When NbTiTe4 in P2/m is calculated with r2SCAN+rVV10, the 5p-projected electron count per Te site in the occupied bands is 4.3 and the tellurium 5p band centre (filled states only, Fermi level at zero) is -2.99 eV.
When UAc6S12 in R-3 is calculated with r2SCAN+rVV10, the 6d-projected electron count per Ac site in the occupied bands is 1.7, the 5f-projected electron count per Ac site in the occupied bands is 0.5, the VBM-referenced center of mass of the occupied Ac 5f partial DOS is -2.22 eV, the 6d-projected electron count per U site in the occupied bands is 2.8, the 5f-projected electron count per U site in the occupied bands is 2.8 and the VBM-referenced center of mass of the occupied U 5f partial DOS is -1.38 eV.
When ZrCuGa2 in P4/mmm is calculated with DFT-r2SCAN, the 4p-projected electron count per Ga site in the occupied bands is 2.2 and the gallium 4p band centre (filled states only, Fermi level at zero) is -3.30 eV.
When Zn3AuSc4 in P4/mmm is calculated with DFT-r2SCAN, the 3d-projected electron count per Sc site in the occupied bands is 2.1, the scandium 3d band centre (filled states only, Fermi level at zero) is -1.83 eV, the 5d-projected electron count per Au site in the occupied bands is 9.5, the gold 5d band centre (filled states only, Fermi level at zero) is -5.33 eV, the 3d-projected electron count per Zn site in the occupied bands is 9.9 and the zinc 3d band centre (filled states only, Fermi level at zero) is -7.35 eV.
We ran DFT-r2SCAN on Gd2(C2O4)(HPO3)2·4H2O in P-1 and found that its 2p-projected electron count per C site in the occupied bands is 1.8, its VBM-referenced center of mass of the occupied C 2p partial DOS is -6.09 eV, its 3p-projected electron count per P site in the occupied bands is 1.4, its VBM-referenced center of mass of the occupied P 3p partial DOS is -4.99 eV, its 2p-projected electron count per O site in the occupied bands is 4.9 and its VBM-referenced center of mass of the occupied O 2p partial DOS is -2.78 eV.
When GaRuNiNb in I-4m2 is calculated with DFT-r2SCAN, the 4s-projected electron count per Ga site in the occupied bands is 1.1, the gallium 4s band centre (filled states only, Fermi level at zero) is -7.72 eV, the 4p-projected electron count per Ga site in the occupied bands is 2.4 and the gallium 4p band centre (filled states only, Fermi level at zero) is -3.76 eV.
When C16H15N3O3S in P-1 is calculated with r2SCAN+rVV10, the 2p-projected electron count per C site in the occupied bands is 2.8, the VBM-referenced center of mass of the occupied C 2p partial DOS is -5.22 eV, the 1s-projected electron count per H site in the occupied bands is 0.7, the VBM-referenced center of mass of the occupied H 1s partial DOS is -5.97 eV, the 2p-projected electron count per O site in the occupied bands is 4.6 and the VBM-referenced center of mass of the occupied O 2p partial DOS is -4.14 eV.
When CaPt2SnSi in P4/nmm is calculated with DFT-r2SCAN, the 5d-projected electron count per Pt site in the occupied bands is 9.1, the platinum 5d band centre (filled states only, Fermi level at zero) is -3.97 eV, the 5s-projected electron count per Sn site in the occupied bands is 1.4, the tin 5s band centre (filled states only, Fermi level at zero) is -8.01 eV, the 5p-projected electron count per Sn site in the occupied bands is 2.9 and the tin 5p band centre (filled states only, Fermi level at zero) is -3.84 eV.
When Rb3Sc(BO3)2 in P-3m1 is calculated with DFT-r2SCAN, the 2p-projected electron count per O site in the occupied bands is 5.1 and the VBM-referenced center of mass of the occupied O 2p partial DOS is -2.69 eV.
When Ga3ZnIr4Y2 in P-4m2 is calculated with DFT-r2SCAN, the 4d-projected electron count per Y site in the occupied bands is 1.9, the yttrium 4d band centre (filled states only, Fermi level at zero) is -2.90 eV, the 5d-projected electron count per Ir site in the occupied bands is 8.2, the iridium 5d band centre (filled states only, Fermi level at zero) is -2.59 eV, the 3d-projected electron count per Zn site in the occupied bands is 9.9 and the zinc 3d band centre (filled states only, Fermi level at zero) is -7.29 eV.
We ran r2SCAN+rVV10 on La5GeBi4 in I4/m and found that its 5d-projected electron count per La site in the occupied bands is 2.0, its 4f-projected electron count per La site in the occupied bands is 0.1, its lanthanum 4f band centre (filled states only, Fermi level at zero) is -0.80 eV, its 4s-projected electron count per Ge site in the occupied bands is 1.5, its germanium 4s band centre (filled states only, Fermi level at zero) is -7.00 eV and its 4p-projected electron count per Ge site in the occupied bands is 3.1.
When AlZnSb2 in I-42d is calculated with r2SCAN+rVV10, the 3d-projected electron count per Zn site in the occupied bands is 10, the zinc 3d band centre (filled states only, Fermi level at zero) is -6.85 eV, the 3p-projected electron count per Al site in the occupied bands is 1.9, the 5s-projected electron count per Sb site in the occupied bands is 1.6, the antimony 5s band centre (filled states only, Fermi level at zero) is -8.94 eV and the 5p-projected electron count per Sb site in the occupied bands is 3.8.
We ran r2SCAN+U on SnNi2BiO6 in R3 and found that its 5s-projected electron count per Sn site in the occupied bands is 0.7, its VBM-referenced center of mass of the occupied Sn 5s partial DOS is -7.13 eV, its 5p-projected electron count per Sn site in the occupied bands is 0.9, its VBM-referenced center of mass of the occupied Sn 5p partial DOS is -4.86 eV, its 2p-projected electron count per O site in the occupied bands is 5.1 and its VBM-referenced center of mass of the occupied O 2p partial DOS is -3.53 eV.
We ran DFT-r2SCAN on Ni3RhSi4 in Pm and found that its 3d-projected electron count per Ni site in the occupied bands is 8.9, its nickel 3d band centre (filled states only, Fermi level at zero) is -2.87 eV, its 4d-projected electron count per Rh site in the occupied bands is 8.4, its rhodium 4d band centre (filled states only, Fermi level at zero) is -3.75 eV, its 3p-projected electron count per Si site in the occupied bands is 2.8 and its silicon 3p band centre (filled states only, Fermi level at zero) is -4.58 eV.
We ran DFT-r2SCAN on AlAu4Ca2Si3 in P-4m2 and found that its 5d-projected electron count per Au site in the occupied bands is 9.6, its gold 5d band centre (filled states only, Fermi level at zero) is -5.70 eV, its 3p-projected electron count per Al site in the occupied bands is 2.5, its aluminum 3p band centre (filled states only, Fermi level at zero) is -3.81 eV, its 3p-projected electron count per Si site in the occupied bands is 3.3 and its silicon 3p band centre (filled states only, Fermi level at zero) is -3.58 eV.
We ran r2SCAN+rVV10 on GaBaN in Pmma and found that its 2p-projected electron count per N site in the occupied bands is 4.4 and its nitrogen 2p band centre (filled states only, Fermi level at zero) is -2.21 eV.
When K3EuGe3O8(OH)2 in Pnma is calculated with DFT-r2SCAN, the 1s-projected electron count per H site in the occupied bands is 0.3 and the VBM-referenced center of mass of the occupied H 1s partial DOS is -6.42 eV.
We ran r2SCAN+rVV10 on C9H7ClO2 in P2_1/c and found that its 3p-projected electron count per Cl site in the occupied bands is 5.1 and its VBM-referenced center of mass of the occupied Cl 3p partial DOS is -2.42 eV.
We ran DFT-r2SCAN on Ta2Ni2Rh in P4/mbm and found that its 5d-projected electron count per Ta site in the occupied bands is 4.0, its tantalum 5d band centre (filled states only, Fermi level at zero) is -3.16 eV, its 3d-projected electron count per Ni site in the occupied bands is 8.7, its nickel 3d band centre (filled states only, Fermi level at zero) is -2.97 eV, its 4d-projected electron count per Rh site in the occupied bands is 8.2 and its rhodium 4d band centre (filled states only, Fermi level at zero) is -3.02 eV.
We ran DFT-r2SCAN on Zn3Pt2 in Fdd2 and found that its 5d-projected electron count per Pt site in the occupied bands is 9.4, its platinum 5d band centre (filled states only, Fermi level at zero) is -3.24 eV, its 3d-projected electron count per Zn site in the occupied bands is 10 and its zinc 3d band centre (filled states only, Fermi level at zero) is -7.39 eV.
When LiPa2PuS4 in P2/m is calculated with DFT-r2SCAN, the 3p-projected electron count per S site in the occupied bands is 4.3 and the sulfur 3p band centre (filled states only, Fermi level at zero) is -4.55 eV.
We ran DFT-r2SCAN on PtSiBi in C2/m and found that its 5d-projected electron count per Pt site in the occupied bands is 9.0, its platinum 5d band centre (filled states only, Fermi level at zero) is -4.22 eV, its 3p-projected electron count per Si site in the occupied bands is 2.6, its silicon 3p band centre (filled states only, Fermi level at zero) is -4.20 eV, its 6s-projected electron count per Bi site in the occupied bands is 1.9 and its bismuth 6s band centre (filled states only, Fermi level at zero) is -10.96 eV.
When SnInPd2Ba in P4/nmm is calculated with DFT-r2SCAN, the 5p-projected electron count per In site in the occupied bands is 2.2, the indium 5p band centre (filled states only, Fermi level at zero) is -2.24 eV, the 5s-projected electron count per Sn site in the occupied bands is 1.5, the tin 5s band centre (filled states only, Fermi level at zero) is -7.20 eV, the 5p-projected electron count per Sn site in the occupied bands is 2.8 and the tin 5p band centre (filled states only, Fermi level at zero) is -2.58 eV.
When In5AgY3 in P-62m is calculated with DFT-r2SCAN, the 5p-projected electron count per In site in the occupied bands is 2.3 and the indium 5p band centre (filled states only, Fermi level at zero) is -2.86 eV.
When HfHo3Na3S8 in R-3m is calculated with DFT-r2SCAN, the 5d-projected electron count per Ho site in the occupied bands is 1.8, the 5d-projected electron count per Hf site in the occupied bands is 2.5, the 3p-projected electron count per S site in the occupied bands is 4.8 and the VBM-referenced center of mass of the occupied S 3p partial DOS is -1.72 eV.
We ran DFT-r2SCAN on Tb5Ge3B in P6_3/mcm and found that its 5d-projected electron count per Tb site in the occupied bands is 2.0, its terbium 5d band centre (filled states only, Fermi level at zero) is -2.01 eV, its 4s-projected electron count per Ge site in the occupied bands is 1.4, its germanium 4s band centre (filled states only, Fermi level at zero) is -8.08 eV, its 4p-projected electron count per Ge site in the occupied bands is 3.1 and its germanium 4p band centre (filled states only, Fermi level at zero) is -1.85 eV.
We ran DFT-r2SCAN on Cu3Mg3Y in P6_3/m and found that its 4d-projected electron count per Y site in the occupied bands is 2.6, its yttrium 4d band centre (filled states only, Fermi level at zero) is -2.34 eV, its 3d-projected electron count per Cu site in the occupied bands is 9.8 and its copper 3d band centre (filled states only, Fermi level at zero) is -3.25 eV.
When Pu2NiO8 in C2/m is calculated with r2SCAN+U, the 3d-projected electron count per Ni site in the occupied bands is 8.1, the VBM-referenced center of mass of the occupied Ni 3d partial DOS is -2.73 eV, the 6d-projected electron count per Pu site in the occupied bands is 1.5, the VBM-referenced center of mass of the occupied Pu 6d partial DOS is -3.58 eV, the 5f-projected electron count per Pu site in the occupied bands is 4.8 and the VBM-referenced center of mass of the occupied Pu 5f partial DOS is -1.75 eV.
We ran DFT-r2SCAN on rubidium metasilicate (Rb2SiO3) in P2_1/c and found that its 4p-projected electron count per Rb site in the occupied bands is 6.0, its VBM-referenced center of mass of the occupied Rb 4p partial DOS is -9.45 eV, its 3p-projected electron count per Si site in the occupied bands is 1.0, its VBM-referenced center of mass of the occupied Si 3p partial DOS is -3.72 eV, its 2p-projected electron count per O site in the occupied bands is 5.2 and its VBM-referenced center of mass of the occupied O 2p partial DOS is -1.88 eV.
When AgTh2(PO4)3 in Cc is calculated with DFT-r2SCAN, the 4d-projected electron count per Ag site in the occupied bands is 10, the VBM-referenced center of mass of the occupied Ag 4d partial DOS is -0.59 eV, the 6d-projected electron count per Th site in the occupied bands is 1.3, the VBM-referenced center of mass of the occupied Th 6d partial DOS is -4.36 eV, the 5f-projected electron count per Th site in the occupied bands is 0.5 and the VBM-referenced center of mass of the occupied Th 5f partial DOS is -3.03 eV.
When ScAgTe2 in R3m is calculated with r2SCAN+rVV10, the 4d-projected electron count per Ag site in the occupied bands is 9.9, the VBM-referenced center of mass of the occupied Ag 4d partial DOS is -4.43 eV, the 3d-projected electron count per Sc site in the occupied bands is 1.7, the VBM-referenced center of mass of the occupied Sc 3d partial DOS is -2.61 eV, the 5s-projected electron count per Te site in the occupied bands is 1.8 and the VBM-referenced center of mass of the occupied Te 5s partial DOS is -11.35 eV.
We ran DFT-r2SCAN on Pb2KF5 in Cmcm and found that its 2p-projected electron count per F site in the occupied bands is 5.7 and its VBM-referenced center of mass of the occupied F 2p partial DOS is -2.93 eV.